First-principles data

the gas-phase reaction WCl5(NH2Me) → WCl5 + MeNH2 was studied in ωB97M(2)//PBE0-D3(BJ) (remark: this method missed its lab check; spin-orbit coupling is treated only roughly), where its bond dissociation enthalpy at 298 K equals 136.2 kJ/mol. Within ωB97X-D3(BJ), TS(B(CH$_3$)$_3$ + Si$_2$H$_6$ → CH$_3$B(CH$_3$)SiH$_3$ + SiH$_3$CH$_3$, gas-phase silylation) (on the S = 0 spin surface) is found to have a B-C distance (breaking bond) of 1.96 Å, a B-C Mayer bond order (breaking bond) of 0.48, a Si-Si distance (breaking bond) of 2.85 Å, a Si-Si Mayer bond order (breaking bond) of 0.20, a B-Si distance (forming bond) of 2.07 Å and a B-Si Mayer bond order (forming bond) of 0.82. The reaction O-Hf(C5H5)(NMe2)2* + iPrOH → O-Hf(C5H5)(NMe2)(OiPr)* + HNMe2 (co-reactant's ligand exchange; following O-H* + HfCp(NMe2)3 → O-Hf(C5H5)(NMe2)2* + HNMe2; the grafted Hf is bonded to one O of the surface) on α-cristobalite SiO2(101) with 4.9 single silanols per nm² (1.63 nm² cell) was studied in RPBE//r2SCAN+rVV10 (remark: not checked against measurements), where its adsorption energy before reaction (negative if bound) equals -0.17 eV and its reaction energy (from the separated reactants to the separated products, at the best site found) equals -0.83 eV. An O atom (bonded to 1 In and 2 Ga; 3.67 Å from the defect) at interstitial H (charge -1; as a hydroxyl; nearest metals Ga at 2.5 Å, In at 2.6 Å, Ga at 2.7 Å, In at 2.7 Å and In at 3.5 Å) in amorphous indium gallium oxide with an atomic In:Ga ratio of 1:2 was studied in LAK on r2SCAN geometries (remark: such values missed their lab check; a learned potential made the glass; metals trap two of the electrons, and in HSE06 such forms are almost never as stable as charge +1; includes a lasting rearrangement of the glass), where its quadrupole coupling C_Q of ¹⁷O equals 4.31 MHz. an isolated pair of neutral S and Rb atoms (lowest electronic state found, relative to the separate atoms) was studied in scalar-relativistic MP2 (remark: not checked against measurements), where its interaction energy (1.8 Å apart) equals 4.518 eV, its interaction energy (2 Å apart) equals 0.998 eV, its interaction energy (2.2 Å apart) equals -0.905 eV and its interaction energy (2.4 Å apart) equals -1.861 eV. The reaction SiH4(g) → SiH3* + H* (dissociative adsorption; SiH3 goes to the Ge rest atom and H to the Ge adatom) at an adatom and the nearest rest atom (bare Ge and bare Ge) on unpassivated Ge(111)-2×2 surface with germanium adatoms (slab model with a 1.66 nm² lateral cell) was studied in r2SCAN+rVV10, where its zero-point correction to the activation barrier (from the adsorbed state) equals -0.05 eV, its zero-point correction to the transition-state energy (relative to the separated reactants) equals -0.03 eV, its zero-point correction to the adsorption energy before reaction equals 0.02 eV and its zero-point correction to the reaction energy (from the separated reactants to the product) equals 0.02 eV. the gas-phase dissociation RuCpCl(CO)⁺ → RuCl(CO) + Cp⁺ was studied in ωB97M-V//ωB97X-D3(BJ) (remark: not checked against measurements; a ground state's spin is unsure), where its dissociation energy at 0 K equals 4.50 eV. A vacancy of O in InGaZnO4 (P2/m) (with its cations ordered, on the O site with 1 Ga + 3 In neighbours at a mean 2.15 Å, net spin 0 μB at charge +2 and 1 μB at charge +1, in a metastable form at charge +1) was studied in HISS (remark: one charge is never the lowest (negative U); such values missed their lab check), where its relaxation energy (charge +2, from the geometry of charge +1) equals 1.13 eV, its Huang Rhys factor (charge +2, from the geometry of charge +1) equals 42, its effective phonon energy (charge +2, along the +2/+1 configuration coordinate) equals 23 meV, its effective phonon energy (charge +1, along the +2/+1 configuration coordinate) equals 21 meV and its emission width at 0 K (hole capture at charge +1) equals 0.47 eV. Within PBEsol on HSE06 geometries, interstitial Ag (charge +1; 0.5 Å into the amorphous In3GaZn2O8 from the interface; nearest its centre are Ag at 0.0 Å, O at 2.2 Å and O at 2.2 Å) in a stack of amorphous HfO2 on amorphous In3GaZn2O8 (remark: atoms' shifts narrowly missed their lab check; one small model of the interface; includes a wider rearrangement of the stack; atoms move off their sites) is found to have an initial-state O 1s binding-energy shift caused by the defect (one atom 2.2 Å from the defect's centre, the lower in value of 2 sorts there) of -0.03 eV, an initial-state O 1s binding-energy shift caused by the defect (one atom 2.2 Å from the defect's centre, the higher in value of 2 sorts there) of 0.24 eV, an initial-state O 1s binding-energy shift caused by the defect (one atom 2.3 Å from the defect's centre) of 0.43 eV, an initial-state O 1s binding-energy shift caused by the defect (one atom 2.6 Å from the defect's centre) of 0.33 eV, an initial-state Zn 2p binding-energy shift caused by the defect (one atom 2.6 Å from the defect's centre) of 0.67 eV and an initial-state O 1s binding-energy shift caused by the defect (one atom 2.7 Å from the defect's centre) of 0.06 eV. Within harmonic transition-state theory on r2SCAN+rVV10//rev-vdW-DF2, the elementary step SiICH3* + * → SiCH3* + I* on tetragonal WSi2(112) with Si termination (remark: the same calculation in rev-vdW-DF2 missed its lab check on barriers; the saddle is mainly another motion than the bond's breaking) is found to have a log10 of the forward rate constant in s⁻¹ (200 °C) of 10.6, a log10 of the forward rate constant in s⁻¹ (300 °C) of 10.9, a log10 of the forward rate constant in s⁻¹ (400 °C) of 11.2 and a log10 of the backward rate constant in s⁻¹ (300 °C, per site at unit coverages) of 7.7. An O atom (bonded to 1 In, 1 Ga and 1 Zn; 3.18 Å from the defect) at interstitial H (charge -1; as a hydroxyl; nearest metals Ga at 2.5 Å, Zn at 2.8 Å, In at 2.9 Å, Ga at 3.0 Å and Zn at 3.3 Å) in amorphous In-Ga-Zn oxide (In:Ga:Zn = 1:1:2) was studied in HSE06 on r2SCAN geometries (remark: such values missed their lab check; a learned potential made the glass; metals trap two of the electrons, and in HSE06 such forms are almost never as stable as charge +1; includes a lasting rearrangement of the glass), where its quadrupole coupling C_Q of ¹⁷O equals 4.07 MHz. Within r2SCAN meta-GGA, F at a vacancy trap on the Al sublattice of cubic AlRu (Pm$\bar{3}$m, cubic) (F coordination: 2 Al + 2 Ru, one Ru atom shifted from Ru site to Al site) is found to have a vibrational energy ħω of F in the fixed host (lowest of three modes) of 17 meV, a vibrational energy ħω of F in the fixed host (middle of three modes) of 24 meV and a vibrational energy ħω of F in the fixed host (highest of three modes) of 37 meV. Within PBE0-D3(BJ), the gas-phase reaction WOF4(PMe3) → WOF4 + PMe3 (remark: this method missed its lab check) is found to have a bond dissociation enthalpy at 298 K of 96.1 kJ/mol and a reaction entropy at 298 K and 1 bar of 142 J/(mol K). the aqueous half-reaction [WO(OH)2(H2O)3]²⁺ + e⁻ ⇌ [WO(OH)2(H2O)3]⁺ was studied in ωB97M-V/SMD//B3LYP-D4 with 12 explicit outer waters (remark: the method's mean absolute error on like measurements is 0.19 V), where its standard reduction potential vs SHE equals 0.05 V. A lanthanum dopant on an aluminum site (LaAl) in α-AlF$_3$ (R$\bar{3}$c, rhombohedral) was studied in HSE06 hybrid DFT (remark: a charge may not be stable), where its emission width at 300 K (electron capture at charge +1) equals 1.09 eV. Within r2SCAN on HSE06 geometries, a zinc–fluorine defect pair (Zn$_\text{Si}$–F$_\text{i}$) in diamond cubic Si (charge +1, spin 1, about Cs symmetry, nucleus: F with 1 Si at 1.64 Å and 1 Zn at 2.09 Å, part of the defect, 3.1 Å from the atom with the most spin) (remark: the ground state is unsure; not fully relaxed; sensitive to the k-mesh) is found to have a net spin on the atom (in its Voronoi cell) of 0.024 electrons. Within rev-vdW-DF2, substitutional Cu on the Te site in freestanding 2H-MoTe$_2$ monolayer (remark: such values missed their lab check) is found to have a transition level above valence band (+1/0) of 0.23 eV, a transition level below conduction band (+1/0) of 0.88 eV, a transition level relative to the vacuum level (+1/0) of -4.85 eV, a transition level above valence band (0/-1) of 0.91 eV, a transition level below conduction band (0/-1) of 0.20 eV and a transition level relative to the vacuum level (0/-1) of -4.17 eV. Within ωB97M-V//ωB97X-D3(BJ), gaseous Ni(C2H4)(CO)3 (name: tricarbonyl(ethylene)nickel) is found to have a Ni 3d share of the orbital emptied by vertical ionization of 76 %, a C 2p share of the orbital emptied by vertical ionization of 9 %, a C 2s share of the orbital emptied by vertical ionization of 6 %, a O 2p share of the orbital emptied by vertical ionization of 5 % and a root-mean-square radius of the orbital emptied by vertical ionization of 1.2 Å. Within ωB97M-V/C-PCM//B3LYP-D4, the aqueous cleavage of the Si-N bond of SiF3-N(SiH3)2 (a cluster model of silicon nitride) by water (helped by H3PO4) (3 further explicit waters, etchant at 1 mol/L, associative path) (remark: this method missed its lab check) is found to have a Gibbs energy of the reactant complex relative to the separated reactants (25 °C) of 30.4 kJ/mol, a Gibbs energy of the first transition state relative to the separated reactants (Si-O forms, 25 °C) of 44.2 kJ/mol, a Gibbs energy of the first intermediate relative to the separated reactants (adduct, 25 °C) of 25.3 kJ/mol, a Gibbs energy of the second intermediate relative to the separated reactants (adduct, 25 °C) of 44.5 kJ/mol, a Gibbs energy of the third transition state relative to the separated reactants (H transfer, 25 °C) of 45.3 kJ/mol and a Gibbs energy of the third intermediate relative to the separated reactants (adduct, 25 °C) of 16.5 kJ/mol. Aniline adsorbed on clean C54-TiSi$_2$(001) (in-plane cell area 1.57 nm², pressure of the gas 10 Pa) was studied in transition-state theory on optB88-vdW//r2SCAN+rVV10 (remark: not checked against measurements; includes a rearrangement of the surface; the slab has a lower form), where its log10 of the equilibrium fractional coverage by the intact molecule, ignoring reactions (250 °C) equals 0.0. gaseous InFBr2 (name: dibromofluoroindium) was studied in binary-encounter-Bethe (BEB) theory on Hartree-Fock orbitals with an ωB97M-V threshold (remark: not checked against measurements), where its total electron-impact ionization cross section at 12 eV equals 0.114 Å², its total electron-impact ionization cross section at 15 eV equals 1.65 Å², its total electron-impact ionization cross section at 20 eV equals 4.40 Å², its total electron-impact ionization cross section at 30 eV equals 7.86 Å², its total electron-impact ionization cross section at 50 eV equals 10.8 Å² and its total electron-impact ionization cross section at 70 eV equals 11.5 Å². the surface reaction TiCl4(ads) + AlCl3(ads) → AlCl4(ads) + TiCl3(ads) on Al-terminated Al3Ti(110) was studied in rev-vdW-DF2 (remark: this method missed its lab check; the program warned about an electronic state; close to its periodic image, so may depend on the cell's size; only an estimate, as no saddle converged), where its activation barrier from the separately adsorbed reactants equals 1.26 eV. the polar Pca2₁ phase of Hf$_{0.5}$Zr$_{0.5}$O$_2$ with 3.12 cat.% Mg and compensating vacancies on 1.56% of O sites ((001) layer under equibiaxial strain of -3%, one Zr$_{16}$Hf$_{15}$MgO$_{63}$ special quasi-random cell, domain-wall-free switching through Pbcm with oxygen displaced across the cation layers) was studied in HSE06 on r2SCAN+rVV10 geometries, where its computed band gap (at the transition state) equals 5.28 eV. Within CCSD(T)//ωB97X-D3(BJ), the gas-phase dissociation GeMeF3 → GeMeF2 + F (remark: not checked against measurements) is found to have a bond dissociation energy at 0 K of 5.65 eV. Within transition-state theory on RPBE, a single Cu adatom at a close-packed step of fcc Co(100) (remark: the same calculation in r2SCAN+rVV10 missed its lab check on barriers) is found to have a rate per path of hopping on the terrace (25 °C) of 860000 s⁻¹, a rate per path of hopping on the terrace (100 °C) of 1.7e+07 s⁻¹, a rate per path of hopping on the terrace (250 °C) of 5.4e+08 s⁻¹ and a rate per path of hopping on the terrace (400 °C) of 3.6e+09 s⁻¹. Within HSE06 hybrid DFT, a phosphorus self-interstitial (P$_\text{i}$) in zinc-blende InP (F$\bar{4}$3m, cubic) (charge 0, spin 1/2, about Cs symmetry, nucleus: In with 4 P at 2.45 to 2.60 Å, 2.45 Å from the atom with the most spin) (remark: the isotropic part lacks core polarization) is found to have an isotropic ¹¹⁵In hyperfine coupling a of -90.7 MHz and an axial ¹¹⁵In hyperfine coupling b (A∥ = a + 2b) of -4.66 MHz. the gas-phase reaction H2O + SiCl(OSiH3)3 → HCl + Si(OH)(OSiH3)3 (second reactant: a molecular model of a chloride; surface modeled: silica) was studied in transition-state theory with Eckart tunneling on PW6B95-D3(BJ)//ωB97X-D3(BJ) (remark: not checked against measurements), where its log10 of the rate constant in cm³ molecule⁻¹ s⁻¹ (100 °C, high-pressure limit) equals -25.1, its log10 of the rate constant in cm³ molecule⁻¹ s⁻¹ (200 °C, high-pressure limit) equals -22.9, its log10 of the rate constant in cm³ molecule⁻¹ s⁻¹ (300 °C, high-pressure limit) equals -21.4 and its log10 of the rate constant in cm³ molecule⁻¹ s⁻¹ (400 °C, high-pressure limit) equals -20.3. Within optB88-vdW//rev-vdW-DF2, scission of surface-bound CCN into surface-bound CN and a carbon adatom on the Al/Ni termination of NiAl(110) (remark: the same calculation in rev-vdW-DF2 missed its lab check) is found to have an activation barrier from the adsorbed reactant of 1.37 eV. Within ωB97M-V/SMD//B3LYP-D4, the HF2⁻-induced splitting of the Si–N bond of the water-solvated silicon nitride cluster Si(OH)3-NHSi(OH)3 (with 3 extra explicit water molecules and 1 M etchant, via an associative route) (remark: this method missed its lab check; ωB97M-V's Si-N barriers are far below those from measured etch rates) is found to have a gas-phase electronic part of the Gibbs energy barrier at 25 °C of 49.8 kJ/mol, a continuum solvation part of the Gibbs energy barrier at 25 °C of -19.0 kJ/mol, a zero-point part of the Gibbs energy barrier at 25 °C of 9.9 kJ/mol, a thermal enthalpy part of the Gibbs energy barrier at 25 °C of -3.4 kJ/mol and an entropic (-TΔS) part of the Gibbs energy barrier at 25 °C of 7.3 kJ/mol. Within rev-vdW-DF2, Mo(cyclo[C(CHCH3)CHCHCHCHCH])(PhEt) adsorbed on Mo(111) (PhEt: ethylbenzene) is found to have a net Bader charge on the adsorbate of -1.97 e, a work function change on adsorption (one adsorbate per 1.55 nm²) of -0.79 eV and a highest harmonic wavenumber of the adsorbate of 3091 cm-1. Within r2SCAN meta-GGA, an O atom (bonded to 3 In and 1 Zn; 3.66 Å from the defect) at an O vacancy holding two H (charge +2; as one H on metal and a hydroxyl; the missing O was bonded to 2 In and 1 Zn; nearest metals Zn at 1.9 Å, In at 2.0 Å, In at 2.3 Å, In at 3.2 Å and In at 3.4 Å) in amorphous indium zinc oxide with an atomic In:Zn ratio of 1:1 (remark: not checked against measurements; a learned potential made the glass; without the cell's charged background, about 0.2 eV higher per unit of positive charge; with the core hole its sign may differ) is found to have an initial-state O 1s binding-energy shift (relative to its element's mean in the defect-free film) of 0.42 eV and an initial-state O 1s binding-energy shift (relative to the same atom without the defect) of 0.21 eV. a short-circuited Rh(001)/PbTiO$_3$(001)/Rh(001) capacitor with a tetragonal P4mm film (17 cation planes thick, ending in PbO, fcc Rh strained to fit the film, abrupt single-domain model) was studied in r2SCAN+rVV10 (remark: not checked against measurements), where its out-of-plane zero-field polarization of the structure in the film's middle equals 91.0 μC/cm², its electric displacement field in the film's middle equals 90.5 μC/cm², its out-of-plane strain in the film's middle (relative to the bulk at the same in-plane lattice) equals 0.1 % and its mean out-of-plane polar cation-anion offset in the bulk equals 0.41 Å.